DFT (r2SCAN) run on a-InGaZnO (In:Ga:Zn = 1:1:4), O atom (bonded to 2 In and 2 Zn; 2.98 Å from the defect) at an O vacancy holding two H (charge +2; as one H on metal and a hydroxyl; the missing O was bonded to 2 In and 2 Zn; nearest metals In at 1.9 Å, Zn at 2.1 Å, Zn at 2.2 Å, Ga at 3.1 Å and In at 3.2 Å) (remark: such values missed their lab check; a learned potential made the glass) finished: quadrupole coupling C_Q of ¹⁷O = -3.64 MHz, field-gradient asymmetry η = 0.64
LAK on r2SCAN geometries run on a-InGaZnO (In:Ga:Zn = 3:2:1), O atom (bonded to 2 In, 1 Ga and 1 Zn at 1.81 to 2.47 Å), melt-quench model no. 5, without defects (remark: such values missed their lab check; a learned potential made the glass) finished: quadrupole coupling C_Q of ¹⁷O = 3.05 MHz
DFT (r2SCAN) run on amorphous In-Ga oxide (In:Ga = 2:1), O atom (bonded to 3 In and 1 Ga; 2.57 Å from the defect) at an O vacancy holding one H (charge -1; as H on metal; the missing O was bonded to 2 In and 1 Ga; nearest metals In at 1.6 Å, Ga at 1.8 Å, In at 2.2 Å, In at 3.5 Å and In at 3.5 Å) (remark: such values missed their lab check; a learned potential made the glass; it may ionize in a larger cell; metals trap two of the electrons, and in HSE06 such forms are almost never as stable as charge +1) finished: quadrupole coupling C_Q of ¹⁷O = -2.84 MHz, field-gradient asymmetry η = 0.51
LAK on r2SCAN geometries run on amorphous In-Zn-O with In:Zn = 1:5, O atom (bonded to 3 In and 2 Zn; to 3 In and 1 Zn without the defect; 3.14 Å from the defect) at an O vacancy holding one H (charge +1; as H on metal; the missing O was bonded to 1 In and 3 Zn; nearest metals In at 2.0 Å, Zn at 2.1 Å, Zn at 2.3 Å, Zn at 3.1 Å and Zn at 3.2 Å) (remark: such values missed their lab check; a learned potential made the glass) finished: quadrupole coupling C_Q of ¹⁷O = -1.64 MHz
r2SCAN with semicore states run on amorphous In-Ga-O with In:Ga = 3:1, O atom (bonded to 2 In and 1 Ga at 1.85 to 2.33 Å), melt-quench model no. 7, without defects (remark: such values missed their lab check; a learned potential made the glass) finished: quadrupole coupling C_Q of ¹⁷O = 5.37 MHz
HSE06 on r2SCAN geometries run on amorphous In-Ga-Zn oxide (In:Ga:Zn = 1:1:2), O atom (neighbours Ga at 1.88 Å (which has 5 O), In at 2.04 Å (5 O), In at 2.18 Å (4 O); 3.87 Å from the defect) at an O vacancy with one H 3.1 Å away (charge -1; as H on metal; the missing O was bonded to 1 In, 1 Ga and 2 Zn; the metals nearest to the vacant site are In at 1.7 Å, In at 2.1 Å, Zn at 2.2 Å, Ga at 2.7 Å and Zn at 3.2 Å) (remark: such values missed their lab check; a learned potential made the glass; metals trap two of the electrons, and in HSE06 such forms are almost never as stable as charge +1; includes a lasting rearrangement of the glass) finished: quadrupole coupling C_Q of ¹⁷O = 3.69 MHz, field-gradient asymmetry η = 0.55
HSE06 on r2SCAN geometries run on a-InGaZnO (In:Ga:Zn = 2:1:3), O atom (bonded to 2 In and 1 Zn; 3.77 Å from the defect) at two interstitial H from a split H2 (charge 0; as one H on metal and a hydroxyl; the metals nearest to either H are Zn at 1.7 Å, Zn at 1.8 Å, Zn at 2.2 Å, In at 2.6 Å and In at 2.8 Å) (remark: such values missed their lab check; a learned potential made the glass; the sign means little, as η is near 1) finished: quadrupole coupling C_Q of ¹⁷O = 4.85 MHz
DFT (r2SCAN) run on amorphous In-Zn-O with In:Zn = 1:1, O atom (bonded to 3 In and 1 Zn; 3.57 Å from the defect) at an O vacancy holding one H (charge -1; as H on metal; the missing O was bonded to 1 In and 3 Zn; nearest metals Zn at 2.2 Å, Zn at 2.2 Å, Zn at 2.2 Å, In at 2.3 Å and Zn at 2.7 Å) (remark: such values missed their lab check; a learned potential made the glass; it may ionize in a larger cell; metals trap two of the electrons, and in HSE06 such forms are almost never as stable as charge +1) finished: quadrupole coupling C_Q of ¹⁷O = 2.17 MHz, field-gradient asymmetry η = 0.30
LAK on r2SCAN geometries run on Ga2O3 in the amorphous phase, O atom (bonded to 3 Ga; 2.60 Å from the defect) at interstitial H (charge -1; as H on metal; nearest metals Ga at 1.6 Å, Ga at 2.3 Å, Ga at 3.0 Å, Ga at 3.1 Å and Ga at 3.2 Å) (remark: such values missed their lab check; a learned potential made the glass; usually not the lowest form at this charge) finished: quadrupole coupling C_Q of ¹⁷O = 4.99 MHz
HSE06 on r2SCAN geometries run on amorphous In-Zn oxide (In:Zn = 2:1), O atom (neighbours In at 2.09 Å (which has 6 O), In at 2.19 Å (6 O), In at 2.25 Å (5 O); 2.56 Å from the defect) at interstitial H (charge -1; as H on metal; nearest metals In at 1.8 Å, In at 1.9 Å, Zn at 2.6 Å, In at 3.2 Å and Zn at 3.5 Å) (remark: such values missed their lab check; a learned potential made the glass; usually not the lowest form at this charge) finished: quadrupole coupling C_Q of ¹⁷O = 4.07 MHz, field-gradient asymmetry η = 0.36
DFT (r2SCAN) run on amorphous In-Zn oxide (In:Zn = 5:1), O atom (bonded to 3 In; 3.56 Å from the defect) at an O vacancy (charge +2; the missing O was bonded to 4 In; nearest metals In at 2.3 Å, In at 2.7 Å, In at 2.7 Å, In at 2.8 Å and In at 3.4 Å) (remark: such values missed their lab check; a learned potential made the glass) finished: quadrupole coupling C_Q of ¹⁷O = 2.56 MHz, field-gradient asymmetry η = 0.81
DFT (r2SCAN) run on a-InGaZnO (In:Ga:Zn = 1:4:1), O atom (bonded to 3 In; 3.48 Å from the defect) at an O vacancy holding one H (charge +1; as H on metal; the missing O was bonded to 3 Ga; nearest metals Ga at 1.7 Å, Ga at 1.9 Å, Ga at 2.4 Å, Ga at 3.6 Å and Ga at 3.8 Å) (remark: such values missed their lab check; a learned potential made the glass) finished: quadrupole coupling C_Q of ¹⁷O = 4.95 MHz, field-gradient asymmetry η = 0.42
HSE06 on r2SCAN geometries run on a-InGaZnO (In:Ga:Zn = 4:1:1), O atom (bonded to 2 In and 1 Ga; 3.18 Å from the defect) at an O vacancy (charge 0; the missing O was bonded to 4 In; nearest metals In at 2.0 Å, In at 2.1 Å, In at 2.5 Å, In at 2.7 Å and Ga at 3.4 Å) (remark: such values missed their lab check; a learned potential made the glass) finished: quadrupole coupling C_Q of ¹⁷O = 5.71 MHz
LAK on r2SCAN geometries run on a-InGaZnO (In:Ga:Zn = 5:1:3), O atom (bonded to 2 In and 1 Ga; 3.95 Å from the defect) at an O vacancy with one H 2.5 Å away (charge -1; as H on metal; the missing O was bonded to 3 In and 1 Zn; the metals nearest to the vacant site are In at 1.6 Å, In at 1.8 Å, Zn at 2.7 Å, In at 2.7 Å and In at 3.3 Å) (remark: such values missed their lab check; a learned potential made the glass; metals trap two of the electrons, and in HSE06 such forms are almost never as stable as charge +1) finished: quadrupole coupling C_Q of ¹⁷O = 5.40 MHz
DFT (r2SCAN) run on amorphous Ga-Zn-O with Ga:Zn = 1:5, O atom (bonded to 4 Zn; 2.95 Å from the defect) at interstitial H (charge +1; as a hydroxyl; nearest metals Zn at 2.3 Å, Zn at 2.5 Å, Zn at 2.5 Å, Zn at 2.6 Å and Zn at 2.7 Å) (remark: such values missed their lab check; a learned potential made the glass) finished: quadrupole coupling C_Q of ¹⁷O = -2.67 MHz, field-gradient asymmetry η = 0.48
DFT (r2SCAN) run on amorphous Ga-Zn oxide (Ga:Zn = 2:1), O atom (bonded to 3 Ga; 3.35 Å from the defect) at an O vacancy with one H 3.4 Å away (charge +1; as H on metal; the missing O was bonded to 2 Ga and 1 Zn; the metals nearest to the vacant site are Ga at 1.7 Å, Ga at 2.0 Å, Zn at 2.1 Å, Ga at 3.3 Å and Zn at 3.4 Å) (remark: such values missed their lab check; a learned potential made the glass) finished: quadrupole coupling C_Q of ¹⁷O = 5.62 MHz, field-gradient asymmetry η = 0.31
LAK on r2SCAN geometries run on a-InGaZnO (In:Ga:Zn = 5:1:6), O atom (bonded to 1 In, 1 Ga and 2 Zn; 3.49 Å from the defect) at an O vacancy (charge 0; the missing O was bonded to 4 Zn; nearest metals Zn at 1.6 Å, Zn at 1.6 Å, Zn at 1.7 Å, Zn at 2.1 Å and Ga at 3.5 Å) (remark: such values missed their lab check; a learned potential made the glass) finished: quadrupole coupling C_Q of ¹⁷O = 1.96 MHz
HSE06 on r2SCAN geometries run on amorphous Ga-Zn oxide (Ga:Zn = 5:1), O atom (bonded to 2 Ga and 1 Zn; 3.92 Å from the defect) at interstitial H (charge +1; as a hydroxyl; nearest metals Ga at 2.3 Å, Ga at 2.5 Å, Zn at 2.6 Å, Ga at 2.6 Å and Zn at 3.1 Å) (remark: such values missed their lab check; a learned potential made the glass) finished: quadrupole coupling C_Q of ¹⁷O = 5.30 MHz
LAK on r2SCAN geometries run on a-InGaZnO (In:Ga:Zn = 1:3:6), O atom (bonded to 1 Ga and 3 Zn; 3.46 Å from the defect) at an O vacancy holding one H (charge +1; as H on metal; the missing O was bonded to 2 Ga and 2 Zn; nearest metals Zn at 1.8 Å, Ga at 1.9 Å, Ga at 2.4 Å, Zn at 2.4 Å and Ga at 3.5 Å) (remark: such values missed their lab check; a learned potential made the glass) finished: quadrupole coupling C_Q of ¹⁷O = 2.84 MHz
HSE06 on r2SCAN geometries run on amorphous In-Zn-O with In:Zn = 1:2, O atom (bonded to 3 In and 1 Zn; 3.05 Å from the defect) at an O vacancy holding two H (charge 0; as two H on metals; the missing O was bonded to 2 In and 2 Zn; nearest metals In at 2.1 Å, Zn at 2.2 Å, Zn at 2.4 Å, In at 2.8 Å and Zn at 3.0 Å) (remark: such values missed their lab check; a learned potential made the glass; includes a lasting rearrangement of the glass) finished: quadrupole coupling C_Q of ¹⁷O = -2.87 MHz
DFT (r2SCAN) run on a-InGaZnO (In:Ga:Zn = 1:2:1), O atom (bonded to 1 In and 2 Ga; 3.03 Å from the defect) at interstitial H (charge -1; as a hydroxyl; nearest metals Zn at 2.5 Å, Zn at 2.5 Å, Ga at 2.6 Å, Ga at 2.6 Å and Ga at 2.9 Å) (remark: such values missed their lab check; a learned potential made the glass; metals trap two of the electrons, and in HSE06 such forms are almost never as stable as charge +1; includes a lasting rearrangement of the glass) finished: quadrupole coupling C_Q of ¹⁷O = -4.68 MHz, field-gradient asymmetry η = 0.62
DFT (r2SCAN) run on low-density a-InGaZnO4 model with ρ = 4.75 g·cm⁻³, O atom (bonded to 2 In, 1 Ga and 1 Zn; 3.37 Å from the defect) at two interstitial H from a split H2 (charge 0; as one H on metal and a hydroxyl; the metals nearest to either H are Zn at 1.9 Å, In at 1.9 Å, Ga at 2.4 Å, In at 2.5 Å and Zn at 3.2 Å) (remark: such values missed their lab check; a learned potential made the glass) finished: quadrupole coupling C_Q of ¹⁷O = 1.85 MHz, field-gradient asymmetry η = 0.71
r2SCAN with semicore states run on amorphous In-Zn-O with In:Zn = 1:3, O atom (bonded to 4 Zn at 1.93 to 2.07 Å) (the lower in coupling of 2 such), melt-quench model no. 5, without defects (remark: such values missed their lab check; a learned potential made the glass) finished: quadrupole coupling C_Q of ¹⁷O = -1.74 MHz
DFT (r2SCAN) run on amorphous Ga-Zn-O with Ga:Zn = 1:2, O atom (bonded to 1 Ga and 2 Zn; 2.00 Å from the defect) at interstitial H (charge -1; as a hydroxyl; nearest metals Ga at 2.3 Å, Ga at 2.5 Å, Ga at 2.5 Å, Zn at 3.0 Å and Zn at 3.5 Å) (remark: such values missed their lab check; a learned potential made the glass; metals trap two of the electrons, and in HSE06 such forms are almost never as stable as charge +1) finished: quadrupole coupling C_Q of ¹⁷O = 4.51 MHz, field-gradient asymmetry η = 0.47
DFT (r2SCAN) run on amorphous In-Ga-O with In:Ga = 1:2, O atom (bonded to 1 In and 3 Ga; 2.57 Å from the defect) at an O vacancy (charge 0; the missing O was bonded to 1 In and 2 Ga; nearest metals Ga at 1.2 Å, In at 2.2 Å, Ga at 2.6 Å, Ga at 2.8 Å and Ga at 3.5 Å) (remark: such values missed their lab check; a learned potential made the glass) finished: quadrupole coupling C_Q of ¹⁷O = 2.66 MHz, field-gradient asymmetry η = 0.52
r2SCAN with semicore states run on amorphous Ga-Zn-O with Ga:Zn = 1:1, O atom (bonded to 2 Ga and 1 Zn at 1.82 to 1.97 Å), melt-quench model no. 8, without defects (remark: such values missed their lab check; a learned potential made the glass) finished: quadrupole coupling C_Q of ¹⁷O = 5.70 MHz
LAK on r2SCAN geometries run on a-InGaZnO (In:Ga:Zn = 2:1:2), O atom (neighbours Zn at 1.97 Å (which has 4 O), In at 2.05 Å (4 O), In at 2.17 Å (6 O), Zn at 2.44 Å (5 O); 2.22 Å from the defect) at an O vacancy (charge +2; the missing O was bonded to 2 In, 1 Ga and 1 Zn; nearest metals Zn at 2.0 Å, Ga at 2.5 Å, In at 2.6 Å, In at 2.7 Å and Ga at 2.8 Å) (remark: such values missed their lab check; a learned potential made the glass) finished: quadrupole coupling C_Q of ¹⁷O = -3.44 MHz, field-gradient asymmetry η = 0.82
HSE06 on r2SCAN geometries run on a-InGaZnO (In:Ga:Zn = 2:1:1), O atom (bonded to 3 In; to 4 In without the defect; 3.22 Å from the defect) at an O vacancy holding two H (charge +2; as one H on metal and a hydroxyl; the missing O was bonded to 1 In, 2 Ga and 1 Zn; nearest metals Ga at 1.7 Å, Zn at 2.0 Å, In at 2.2 Å, Ga at 2.9 Å and In at 3.8 Å) (remark: such values missed their lab check; a learned potential made the glass) finished: quadrupole coupling C_Q of ¹⁷O = 2.46 MHz
r2SCAN with semicore states run on amorphous In-Ga-O with In:Ga = 1:5, O atom (bonded to 4 Ga at 1.86 to 2.07 Å), melt-quench model no. 6, without defects (remark: such values missed their lab check; a learned potential made the glass) finished: quadrupole coupling C_Q of ¹⁷O = -2.65 MHz
DFT (r2SCAN) run on a-InGaZnO (In:Ga:Zn = 10:1:1), O atom (bonded to 4 In; 3.49 Å from the defect) at interstitial H (charge -1; as H on metal; nearest metals In at 1.8 Å, Ga at 2.3 Å, In at 2.9 Å, In at 2.9 Å and In at 3.7 Å) (remark: such values missed their lab check; a learned potential made the glass; usually not the lowest form at this charge) finished: quadrupole coupling C_Q of ¹⁷O = 2.81 MHz, field-gradient asymmetry η = 0.29
r2SCAN with semicore states run on amorphous In-Ga-O with In:Ga = 1:1, O atom (bonded to 1 In and 2 Ga at 1.86 to 2.15 Å) (the lower in coupling of 2 such), melt-quench model no. 6, without defects (remark: such values missed their lab check; a learned potential made the glass) finished: quadrupole coupling C_Q of ¹⁷O = 4.31 MHz
DFT (r2SCAN) run on amorphous In2O3, O atom (bonded to 4 In; 3.21 Å from the defect) at an O vacancy holding one H (charge +1; as H on metal; the missing O was bonded to 4 In; nearest metals In at 2.3 Å, In at 2.4 Å, In at 2.5 Å, In at 2.6 Å and In at 3.5 Å) (remark: such values missed their lab check; a learned potential made the glass) finished: quadrupole coupling C_Q of ¹⁷O = 2.18 MHz, field-gradient asymmetry η = 0.37